crystal, symmetry, case, functional, remark, result
m-ZrO₂, -, "nitrogen-on-oxygen substitution, O site in a shell of 3 Zr, mean radius 2.09 Å, charge states +4 and +3 with net moments of 1 μB and 0 μB respectively, the +4 state being metastable", HSE06, it has rearranged away from the named sites; one charge is never the lowest (negative U); the spin is unsure; the host also self-traps holes; such energies were too low in their lab check, vertical emission energy for radiative hole capture at charge state +3 0.14 eV; vertical absorption energy for exciting a valence band electron to the defect at charge +4 2.78 eV
diamond cubic Si, -, "indium–gallium defect pair (In_Si–Ga_Si), μ_tot(q = 0) = 0 μB, μ_tot(q = -1) = 1 μB", DD-r2SCAN, such values missed their lab check, "vertical transition energy for radiative electron capture, initial charge state 0 0.34 eV; vertical absorption energy for exciting an electron from the defect at charge -1 to the conduction band 0.74 eV; vertical emission energy for radiative hole capture at charge state -1 0.41 eV; vertical absorption energy for exciting a valence band electron to the defect at charge 0 0.81 eV"
cubic diamond (C), -, "substitutional rhodium atom, μ_tot(q = 0) = 1 μB, μ_tot(q = -1) = 0 μB", DD-r2SCAN, the spin is unsure; such values missed their lab check, "vertical transition energy for radiative electron capture, initial charge state 0 0.92 eV; vertical absorption energy for exciting an electron from the defect at charge -1 to the conduction band 1.53 eV; vertical emission energy for radiative hole capture at charge state -1 4.05 eV; vertical absorption energy for exciting a valence band electron to the defect at charge 0 4.67 eV"
alpha-quartz SiO₂, -, "interstitial boron atom, spin-polarized, total moment 1 μB at charge state 0 and 0 μB at charge state -1, not the lowest-energy structure but a metastable one at charge state -1", DD-r2SCAN, one charge is never the lowest (negative U); a lower electronic state was found; such values missed their lab check, "vertical transition energy for radiative electron capture, initial charge state 0 0.35 eV; vertical absorption energy for exciting an electron from the defect at charge -1 to the conduction band 5.33 eV; vertical emission energy for radiative hole capture at charge state -1 5.25 eV; vertical absorption energy for exciting a valence band electron to the defect at charge 0 10.24 eV"
HfZrO₄, Pc, "chromium-on-hafnium substitution, μ_tot(q = 0) = 2 μB, μ_tot(q = -1) = 3 μB", r²SCAN, such energies were too low in their lab check, "vertical transition energy for radiative electron capture, initial charge state 0 1.97 eV; vertical absorption energy for exciting an electron from the defect at charge -1 to the conduction band 4.15 eV"
4H-SiC, P6₃mc, "scandium–scandium defect pair (Sc_Si–Sc_Si), Si(k) and Si(k) sites, total magnetization 1 μ_B (q = -1) and 0 μ_B (q = -2)", HSE06, the pair isn't bound at some charges; such energies were too low in their lab check, "vertical transition energy for radiative electron capture, initial charge state -1 1.84 eV; vertical absorption energy for exciting an electron from the defect at charge -2 to the conduction band 2.55 eV; vertical emission energy for radiative hole capture at charge state -2 0.60 eV; vertical absorption energy for exciting a valence band electron to the defect at charge -1 1.30 eV"
rutile SnO2, P42/mnm, "Ca on Sn's site, net spin 2 μB at charge 0 and 1 μB at charge -1", HSE06, such energies were too low in their lab check, "vertical transition energy for radiative electron capture, initial charge state 0 0.73 eV; vertical absorption energy for exciting a valence band electron to the defect at charge 0 2.13 eV"
alpha-GaN, -, "manganese–fluorine defect pair (Mn_Ga–F_N), μ_tot(q = +2) = 4 μB, μ_tot(q = +1) = 5 μB", DD-r2SCAN, such values missed their lab check, "vertical transition energy for radiative electron capture, initial charge state +2 2.04 eV; vertical absorption energy for exciting an electron from the defect at charge +1 to the conduction band 3.50 eV; vertical emission energy for radiative hole capture at charge state +1 0.19 eV; vertical absorption energy for exciting a valence band electron to the defect at charge +2 1.65 eV"
zinc-blende CdTe, -, "osmium-on-cadmium substitution, μ_tot(q = 0) = 2 μB, μ_tot(q = -1) = 3 μB", DD-r2SCAN, the spin is unsure; a lower electronic state was found; such values missed their lab check, "vertical transition energy for radiative electron capture, initial charge state 0 0.16 eV; vertical absorption energy for exciting an electron from the defect at charge -1 to the conduction band 0.58 eV; vertical emission energy for radiative hole capture at charge state -1 1.21 eV; vertical absorption energy for exciting a valence band electron to the defect at charge 0 1.64 eV"
beta-Ga₂O₃, C2/m, "vacancy–magnesium defect pair (Vac_Ga–Mg_Ga), 4-fold O-coordinated Ga site (mean distance 1.84 Å) and 4-fold O-coordinated Ga site (mean distance 1.84 Å), total magnetic moment 2 μB for q = +2 and 1 μB for q = +1", HSE06, the same atoms are lower as another defect; such energies were too low in their lab check, "vertical transition energy for radiative electron capture, initial charge state +2 2.21 eV"
zinc-blende BN, -, "copper-on-boron substitution, μ_tot(q = -1) = 1 μB, μ_tot(q = -2) = 0 μB", HISS, such values missed their lab check, "vertical transition energy for radiative electron capture, initial charge state -1 1.97 eV; vertical absorption energy for exciting an electron from the defect at charge -2 to the conduction band 2.91 eV; vertical emission energy for radiative hole capture at charge state -2 3.75 eV; vertical absorption energy for exciting a valence band electron to the defect at charge -1 4.68 eV"
zinc-blende AlAs, F-43m, "germanium-on-aluminum substitution, μ_tot(q = +1) = 0 μB, μ_tot(q = 0) = 1 μB", r²SCAN, such energies were too low in their lab check, "vertical transition energy for radiative electron capture, initial charge state +1 0.05 eV; vertical absorption energy for exciting an electron from the defect at charge 0 to the conduction band 0.45 eV; vertical emission energy for radiative hole capture at charge state 0 1.36 eV; vertical absorption energy for exciting a valence band electron to the defect at charge +1 1.76 eV"
α-Al₂O₃, R-3c, "lithium-on-aluminum substitution, μ_tot(q = -1) = 1 μB, μ_tot(q = -2) = 0 μB", HSE06, such energies were too low in their lab check, "vertical transition energy for radiative electron capture, initial charge state -1 5.14 eV; vertical absorption energy for exciting an electron from the defect at charge -2 to the conduction band 7.67 eV; vertical emission energy for radiative hole capture at charge state -2 0.45 eV; vertical absorption energy for exciting a valence band electron to the defect at charge -1 2.98 eV"
monoclinic HfO2, P21/c, "C on O's site next to Si on Hf's site, on the O site with 4 Hf neighbours at a mean 2.20 Å, net spin 0 μB at charge 0 and 1 μB at charge -1", HISS, it has rearranged away from the named sites; one charge is never the lowest (negative U); a lower electronic state was found; the host also self-traps holes; such values missed their lab check, vertical emission energy for radiative hole capture at charge state -1 1.73 eV
bixbyite In₂O₃, -, "nitrogen-on-oxygen substitution, μ_tot(q = 0) = 1 μB, μ_tot(q = -1) = 0 μB", r²SCAN, the host also self-traps holes; such energies were too low in their lab check, vertical emission energy for radiative hole capture at charge state -1 0.54 eV
rutile TiO2, P42/mnm, "vanadium (V, which isn't a vacancy) on Ti's site, net spin 1 μB at charge 0 and 2 μB at charge -1", HSE06, depends on the cell's size; the host also self-traps holes; such energies were too low in their lab check, vertical emission energy for radiative hole capture at charge state -1 1.15 eV; vertical absorption energy for exciting a valence band electron to the defect at charge 0 3.38 eV
InGaZnO4, P2/m, "Mg on Zn's site next to interstitial F, with its cations ordered, net spin 1 μB at charge 0 and 0 μB at charge -1", HSE06, the same atoms are lower as another defect; such energies were too low in their lab check, "vertical transition energy for radiative electron capture, initial charge state 0 0.24 eV; vertical absorption energy for exciting a valence band electron to the defect at charge 0 2.78 eV"
bixbyite Y₂O₃, -, "silicon-on-yttrium substitution, Y site in a shell of 6 O, mean radius 2.28 Å, charge states 0 and -1 with net moments of 1 μB and 0 μB respectively, the 0 state being metastable", HISS, it has rearranged away from the named sites; one charge is never the lowest (negative U); the host also self-traps holes; such values missed their lab check, vertical emission energy for radiative hole capture at charge state -1 2.89 eV; vertical absorption energy for exciting a valence band electron to the defect at charge 0 6.02 eV
zinc-blende GaAs, F-43m, "Pd on Ga's site, net spin 3 μB at charge 0 and 2 μB at charge -1", HISS, the spin is unsure; such values missed their lab check, "vertical transition energy for radiative electron capture, initial charge state 0 0.92 eV; vertical absorption energy for exciting an electron from the defect at charge -1 to the conduction band 1.25 eV; vertical emission energy for radiative hole capture at charge state -1 0.47 eV; vertical absorption energy for exciting a valence band electron to the defect at charge 0 0.80 eV"
wurtzite AlN, P63mc, "Ti on Al's site, net spin 0 μB at charge +1 and 1 μB at charge 0", HISS, such values missed their lab check, "vertical transition energy for radiative electron capture, initial charge state +1 1.98 eV; vertical absorption energy for exciting an electron from the defect at charge 0 to the conduction band 3.90 eV; vertical emission energy for radiative hole capture at charge state 0 2.72 eV; vertical absorption energy for exciting a valence band electron to the defect at charge +1 4.64 eV"
hexagonal La₂O₃, P-3m1, "antimony-on-lanthanum substitution, spin-polarized, total moment 1 μB at charge state -1 and 0 μB at charge state -2, not the lowest-energy structure but a metastable one at charge state -1", HSE06, one charge is never the lowest (negative U); the host also self-traps holes; such energies were too low in their lab check, vertical emission energy for radiative hole capture at charge state -2 2.22 eV; vertical absorption energy for exciting a valence band electron to the defect at charge -1 4.29 eV
β-Si₃N₄, P6₃/m, "vacancy–oxygen defect pair (Vac_N–O_N), 3-fold Si-coordinated N site (mean distance 1.73 Å) and 3-fold Si-coordinated N site (mean distance 1.74 Å), total magnetic moment 0 μB for q = +2 and 1 μB for q = +1, metastable configuration for q = +2", HSE06, one charge is never the lowest (negative U); the pair isn't bound at some charges; such energies were too low in their lab check, "vertical transition energy for radiative electron capture, initial charge state +2 2.22 eV; vertical absorption energy for exciting an electron from the defect at charge +1 to the conduction band 5.42 eV; vertical emission energy for radiative hole capture at charge state +1 0.35 eV; vertical absorption energy for exciting a valence band electron to the defect at charge +2 3.54 eV"
zinc-blende GaP, F-43m, "silicon-on-phosphorus substitution, μ_tot(q = 0) = 1 μB, μ_tot(q = -1) = 0 μB", DD-r2SCAN, such values missed their lab check, "vertical transition energy for radiative electron capture, initial charge state 0 2.00 eV; vertical absorption energy for exciting a valence band electron to the defect at charge 0 0.35 eV"